We ran DFT-HSE06 on PtPd2In3 (P4/mmm, No. 123) and found that its density of states within about 0.2 eV of the Fermi level is 0.315 states/eV per atom.
We ran rVV10 on Y4AsP2Se (P2/m, No. 10) ((001) biaxial strain, ε = +1.5%) and found that its volume is 24.4 Å³/atom.